Simulation summary

Within TDDFT on the F centre (PBE0, in an embedded cluster), tetragonal Br4Cs2Mg (I4/mmm) is found to have a mean F-center absorption energy (TDDFT) of 2.37 eV, a photon energy hν of the lowest F-centre band component (TDDFT) of 1.96 eV and a TD-DFT splitting of the F-centre absorption band of 0.62 eV. the triclinic AlGaSe3TeZn(011) surface (P1) was studied in r2SCAN+rVV10, where its γ_surf equals 0.6 J/m². A neutral cadmium-site vacancy in tetragonal CdLi2Te4Ti (I-42m) (μ_Cd at the Cd-rich limit) was studied in r2SCAN+rVV10, where its energy of formation equals 3.0 eV. Within r²SCAN, orthorhombic Ga3W (Immm) is found to have a ρ_calc of 10.83 g/cm^3, a cohesive energy of 3.97 eV/atom and a total DOS at the Fermi energy of 0.305 per eV per atom. Within r²SCAN, the (001) surface of Zn2P2S6 (C2/m) is found to have an E_vac − E_VBM of 6.3 eV. Within r2SCAN+rVV10, the (021) surface of BaSrBiInSeS4 (Cmc21) (remark: may be polar) is found to have a γ_surf of 0.6 J/m². The (100) surface of Bi3Al5O12 (Ia-3d) was studied in r²SCAN, where its γ_surf equals 1.2 J/m². An interstitial hydrogen atom in tetragonal F2La4O4Te (I4/mmm) was studied in the study of a defect (r2SCAN, against HSE06's band edges), where its defect formation enthalpy at mid-gap E_F under the growth conditions most favourable to the defect equals 1.35 eV. Within r²SCAN, monoclinic Cr3Se5 (P2/m) is found to have an average volume per atom of 21 Å³ per atom. monoclinic Br4GeI2Zn (C2/c) was studied in the study of doping limits (r2SCAN+rVV10, against HSE06's band edges), where its n-type pinning energy below the CBM equals 0.79 eV. Nb9B2N8 (P-6m2) was studied in r²SCAN, where its elastic shear modulus equals 220 GPa and its modulus of elasticity equals 538 GPa. Within DD-RSH-CAM, as a correction to r2SCAN+rVV10, the (0001) face of trigonal plumbic oxide (PbO2) (P-3m1) is found to have a depth of the valence band maximum below the vacuum level from DD-RSH-CAM of 9.48 eV and a depth of the DD-RSH-CAM conduction band minimum below the vacuum level of 7.50 eV. the orthorhombic Be2H6Zn(110) surface (Ibam) was studied in r²SCAN, where its E_vac − E_VBM equals 7.1 eV. Ca3MgTe4O16 (P2) was studied in r²SCAN, where its ρ_calc equals 4.76 g/cm^3, its signed distance to the hull of all other phases (positive above) equals 26 meV/atom and its cohesive energy equals 4.49 eV/atom. RbPrSe4 (P4/nbm) was studied in HSE (remark: 4f levels left out), where its calculated direct band gap equals 2.12 eV. Within r²SCAN, a neutral Pd vacancy in Sr5La2Pd17 (P3m1) (Pd-rich) is found to have an energy of formation of 1.2 eV. Within r²SCAN, a neutral selenium-site vacancy in orthorhombic AsCs3Se3W (Pnma) (μ_Se at the Se-rich limit) is found to have an energy of formation of 3.4 eV. Within r²SCAN, rhombohedral DyO6Tm3 (R3) is found to have a bulk modulus B_0 of 162 GPa. Within r²SCAN, the orthorhombic Mo2O37Zr34(001) surface (Amm2) is found to have a γ_surf of 1.6 J/m². Within r2SCAN+rVV10, the (103) surface of AcCuAs2 (I4/mmm) is found to have a γ_surf of 1.1 J/m². RbLiHfS3 (Cmcm) was studied in r²SCAN, where its ε_elec from r2SCAN equals 5.29. Within r²SCAN, orthorhombic Co12InN3Zn3 (Amm2) is found to have a heat of formation of 0.0 eV/atom. Within r2SCAN, with faces that a learned potential relaxed and DFT didn't, cubic B14Mg6O30S (F23) is found to have a formation energy of a 5 nm nanoparticle from MLIP-relaxed slabs (no DFT relaxation) of -2.527 eV/atom. orthorhombic Al2BMn (Pmmm) was studied in r²SCAN, where its largest local moment equals 1.22 μ_B, its saturation magnetic polarisation J_s equals 0.00 T, its abs((N_↑ − N_↓)/(N_↑ + N_↓)) at E_F equals 0.00 % and its energy gain of the FM state over the most stable alternative spin configuration equals -43 meV per magnetic atom. Within r²SCAN, tetragonal N5Y4Zr (I4/m) is found to have an elastic shear modulus of 139 GPa and a modulus of elasticity of 334 GPa. Within r²SCAN, the (10-10) surface of Mg2Sn3O8 (P63mc) is found to have a γ_surf of 1.5 J/m². Within r²SCAN, the (110) surface of V4SiSb2 (I4/mcm) is found to have a work function Φ of 5.0 eV. Within r²SCAN, orthorhombic tin(IV) oxide (SnO2) (Pbcn) is found to have a net spin moment of 0.0 Bohr magnetons per atom. Within optB86b-vdW, orthorhombic Pa2Te9Th (Pbcn) is found to have a net spin moment of 0.0 Bohr magnetons per atom. tetragonal N32Sr15Ti16 (P4mm) was studied in GGA-PBEsol, where its average volume per atom equals 14 Å³ per atom. hexagonal C2CuZr4 (P63/mmc) was studied in r²SCAN, where its heat of formation equals -0.5 eV/atom. Within r2SCAN+rVV10, orthorhombic ClGe3Sc2 (Cmcm) is found to have a heat of formation of -1.0 eV/atom.